At the DFT (LDA) level, a nanosheet of ClFeO (remark: not the ground state) shows a net magnetic moment of 1.37 μB per atom.